First-principles data

Within DFT (r2SCAN), a single interstitial Na atom in a-CaMgSi2O6 (charge +1, mean over cells) (remark: a learned potential made the glass) is found to have a Q_Bader(Na) at the saddle point of the migration path of 0.86 e, a total magnetization at the diffusion saddle point of 0 μ_B, a nearest-neighbor distance of Na at the transition state of migration of 2.18 angstrom and a transition-state strain energy of the glass matrix for migration of 1.22 eV. Within DFT (r2SCAN), an interstitial Na atom in normal-density a-SiO2 generated by bond switching (charge 0, mean over cells) (remark: the glass is a bond-switching model; charge or spin leaves the guest in some cells) is found to have a Q_Bader(Na) at the initial minimum of the migration path of 0.70 e, a total magnetisation at the starting point of the migration path of 1 μ_B, a first-neighbor distance of Na at the starting point of the migration path of 2.49 angstrom and a deformation energy of the glass, initial site of the hop of 0.15 eV. Na on Ni's site in NiSi (space group Pnma) was studied in DFT (r2SCAN), where its q_Bader(Na) equals 0.73 e, its Na site moment, m(Na) equals 0.0 μ_B, its defect relaxation volume equals 11.3 Å3, its minimum Na-Si distance equals 2.46 angstrom and its minimum Na-Ni distance equals 2.62 angstrom. Na on Zn's site next to S on O's site in wurtzite ZnO (space group P63mc) (charge +3, atom: Na with 6 O at 2.17 to 2.51 Å, 4 Zn at 2.64 to 2.77 Å and 1 S at 2.65 Å, part of the defect) was studied in DFT (r2SCAN), where its QTAIM atomic charge of Na in the ground state equals 0.84 e. Vacancy-mediated migration of Na in cubic HfN (space group Fm-3m, cubic) (on Hf's site, paired with a vacancy of Hf) was studied in DFT (r2SCAN), where its net atomic charge of Na from Bader analysis, lowest-energy state equals 0.82 e, its magnetic moment of Na in the lowest-energy state equals 0.0 μ_B, its ΔV_rel (ground state) equals -2.7 Å3 and its closest Na-N contact in the lowest-energy structure equals 2.33 angstrom. single Na atom on freestanding 1H-MoS2 monolayer with one S vacancy in the top S layer (where it lands from above) was studied in r2SCAN+rVV10, where its net atomic charge of Na from Bader analysis equals 0.89 e, its m_Hirshfeld(Na) equals 0.01 μ_B, its net magnetic moment (spin) equals 1 μ_B and its shortest Na-Mo distance equals 3.30 angstrom.